MgPtAgGa (F-43m), point defect Li(Mg), 1 of 8 replaced
functional: DFT-HSE06
substitution energy: 0.05 eV

Bi2Fe4O9 (Pbam), point defect F(O) (site 3 of 4), 1 of 18 replaced
functional: r2SCAN+rVV10
remark: not the ground state; doubtful: it includes the strain energy of another functional's geometry
substitution energy: -1.02 eV

tilasite (CaMgAsO4F), point defect Ge(As), 1 of 4 replaced
functional: DFT-r2SCAN
substitution energy: 1.64 eV

inverse perovskite Sr3SnO, point defect P(O), 1 of 7 replaced
functional: SevenNet-l3i5 (machine-learned potential)
substitution energy: 4.57 eV

Sn4BiTe5 (I4/m), point defect S(Te) (next to 1 Bi and 5 Sn), 1 of 15 replaced
functional: DFT-PBEsol
substitution energy: -0.10 eV

MgBeSi2P4 (I-4), point defect Sn(Si) (site 2 of 2), 1 of 10 replaced
functional: LAK
remark: doubtful: it includes the strain energy of another functional's geometry
substitution energy: 0.51 eV

ZrP (R3m), point defect Sb(P) (site 2 of 2), 1 of 14 replaced
functional: DFT-PBEsol
substitution energy: 2.76 eV

chalcopyrite MgGeAs2, point defect Cu(Ge), 1 of 10 replaced
functional: DFT-r2SCAN
substitution energy: 2.21 eV